Crystal & Symmetry & System & Theory & Remark & Result \\
\hline
gallium in place of an ruthenium atom in amorphous Ru$_{72}$B$_{28}$ & - & averaged over sites & PBEsol on r2SCAN geometries & not checked against measurements; a learned potential made the glass; some hops end in hardly any well; only 2 sites gave a value; sites were chosen for an easy hop of the host's atom & energy barrier for hopping into an adjacent Ru vacancy 0.46 eV \\
Si & Fd$\bar{3}$m & periodically ordered alloy containing 1 N_Si per 16 Si lattice sites, neutral Si$_{15}$N supercell, space group R3m, uniaxial tension along [111], all other stress components relaxed & r²SCAN & run without spin, though a magnetic state lies lower at the highest stress; the cell distorts with no load, and only one orientation of that was followed & bond length d of the most stretched Si–Si pair at a tensile strain of 0% 2.342 Å; bond length d of the most stretched Si–Si pair at a tensile strain of 1% 2.357 Å; bond length d of the most stretched Si–Si pair at a tensile strain of 2.5% 2.381 Å; bond length d of the most stretched Si–Si pair at a tensile strain of 5% 2.425 Å; bond length d of the most stretched Si–Si pair at a tensile strain of 7.5% 2.474 Å; bond length d of the most stretched Si–Si pair at a tensile strain of 10% 2.531 Å \\
amorphous In-Ga-Zn-O (In:Ga:Zn = 2:1:1) & - & Ga atom (neighbours O at 1.79, 1.82 and 1.84 Å; H at 1.73 Å; nearest metal Zn at 3.15 Å; 1.73 Å from the defect) at an O vacancy holding one H (charge 0; as H on metal; the missing O was bonded to 2 In and 1 Ga; nearest metals In at 1.7 Å, Ga at 2.0 Å, In at 2.2 Å, Zn at 3.8 Å and In at 3.9 Å) & HSE06 on r2SCAN geometries & a learned potential made the glass; it may ionize in a larger cell; this form is never the stable one in HSE06 & spin-up minus spin-down s-electron count in the atomic PAW sphere 0.009 electrons; p-orbital spin population in the atom's PAW sphere 0.027 electrons; d contribution to the atomic spin moment inside the PAW sphere 0.006 electrons \\
periodic bulk crystal of FeF$_{3}$ & R-3c & etch reaction FeF3(s) + Hacac(g) → FeF2(acac)(g) + HF(g) & r2SCAN+rVV10 & - & overall reaction energy, normalized per atom removed 1.94 eV \\
gaseous TaI3 & - & name: tantalum triiodide & binary-encounter-Bethe (BEB) theory on G0W0 levels//ωB97X-D3(BJ) & not checked against measurements; a ground state's spin is unsure & electron collisional ionisation rate coefficient in a Maxwellian plasma with kT_e = 2 eV 1.5e-15 m³/s; electron collisional ionisation rate coefficient in a Maxwellian plasma with kT_e = 3 eV 9.8e-15 m³/s; electron collisional ionisation rate coefficient in a Maxwellian plasma with kT_e = 5 eV 5.1e-14 m³/s; electron collisional ionisation rate coefficient in a Maxwellian plasma with kT_e = 10 eV 2.1e-13 m³/s \\
B4 ZnO & - & point defect Rh$_\text{Zn}$, defect conc. 1E20/cm³, zero charge, 3 unpaired e⁻, temp. 300 K, relaxation-time approx. & HSE06 (partly with r2SCAN force constants) + T-matrix and Boltzmann transport & the same calculation in r2SCAN missed its lab check; leaves out scattering by the defect's spin or reorientation & upper cutoff frequency for 50% of the cumulative phonon thermal conductivity 1.9 THz; phonon mean free path Λ corresponding to a normalized cumulative thermal conductivity of 50% 120 nm \\
Ge(110) surface with each topmost Ge atom bonded to one H atom & - & etch step (*Ge)(*GeH)2Ge• + CF3I(g) → (*Ge)(*GeH)2GeI + CF3(g) (the dangling bond taking I from CF3I), 1.36 nm² surface cell & r2SCAN+rVV10 & - & change in outward dipole moment per cell after the reaction step and removal of any gaseous product, relative to the surface before the step -0.15 e Å \\
4H-SiC & P6$_{3}$mc & point defect Ga$_\text{C}$, 4H, C(h) site, q = -1 & r2SCAN + T-matrix & not checked against measurements; the defect's scattering is probably a little low; a charged defect's resonance can depend on the cell's size & lowest-lying phonon scattering resonance frequency, phase-shift derived, sharp or broad 5.2 THz \\
an N vacancy near the interface of Si2N2O on Si(001) & - & 4.3 Å into the amorphous Si2N2O from interface 1, at a site bonded to 3 Si & HSE & one site in one model; this method missed its lab check & configuration coordinate displacement ΔQ for the +1/0 transition 2.3 amu^½ Å \\
the transition state of the gas-phase protolysis WOCl4 + CH3SH → WO(CH3S)Cl3 + HCl & - & singlet path & ωB97X-D3(BJ) & - & imaginary frequency magnitude 604 cm^-1; Hirshfeld charge of the first reactant fragment -0.10 e \\
alpha-quartz SiO$_{2}$ & P3$_{2}$21 & F$_\text{O}$–V$_\text{O}$ pair, net magnetization 1 μB (q = 0), 0 μB (q = -1), metastable geometry for q = 0 & r²SCAN & it has rearranged away from the named sites; this method missed its lab check & ε(0/−) − E$_{v}$ 3.51 eV; E$_{c}$ − ε(0/−) 3.10 eV \\
reaction Ir(EtCp)(chd)* → Ir(EtCp)* + chd* on Ir(211) & - & chd: 1,3-cyclohexadiene & harmonic transition-state theory on optB88-vdW//rev-vdW-DF2 & the same calculation in rev-vdW-DF2 missed its lab check on barriers; an adsorbate's ring lies on the surface, and has nearly left its metal; no saddle was found on the path & log10 of the forward rate constant in s⁻¹ at 200 °C 6.5; log10 of the forward rate constant in s⁻¹ at 300 °C 7.9; log10 of the forward rate constant in s⁻¹ at 400 °C 8.9; log10 of the site-normalized backward rate constant in s⁻¹ at unit coverages, 300 °C -5.4 \\
OsAl & Pm$\bar{3}$m & point defect I$_\text{i}$, I pushes one Al aside and takes its lattice position, I2 atmosphere at 1 bar, barring compound formation & RPBE on rescaled r2SCAN geometries & not checked against measurements; the lowest interstitial has a host atom off its site, which may take a high barrier to reach; the small cell strains the interstitial, raising its energy & log₁₀ solubility of I (I/host atomic ratio) at 100 °C -142.4; log₁₀ solubility of I (I/host atomic ratio) at 400 °C -81.0; log₁₀ solubility of I (I/host atomic ratio) at 800 °C -52.4 \\
bare tetragonal SrTiO3(001), TiO2-ended & - & ordered monolayer of the phosphonic acid C4H11O3P (R-PO(OH)2 → RPO3H* + H*, R = butyl, H* on a surface anion) & rev-vdW-DF2 & not checked against measurements; a small difference, which magnifies errors & incremental reaction energy per added molecule (2.20 → 3.30 nm⁻², negative if exothermic) -3.4 eV \\
w-AlN & - & O$_\text{N}$–Zn$_\text{Al}$ pair, charge +1, spin 1/2, about Cs symmetry, nucleus: N with 4 Al at 1.89 Å, 2.95 Å from the atom with the most spin, mean of 2 alike & HSE & - & smallest-magnitude principal value of the ¹⁴N hyperfine tensor -0.56 MHz; intermediate-magnitude principal value of the ¹⁴N hyperfine tensor -0.59 MHz; ¹⁴N HFC tensor principal value of greatest magnitude 6.88 MHz; part of the ¹⁴N hyperfine constant a$_{iso}$ due to core-electron spin polarization -2.39 MHz \\
Al3Hf & I4/mmm & free-standing 0.23 nm thick (112) film, D022 structure, 1 atomic layer & r²SCAN & the relaxation wasn't fully converged; magnetic here, unlike the bulk, perhaps spuriously; functionals differ widely on its moments & density of states at the Fermi level 0.814 states/(eV atom) \\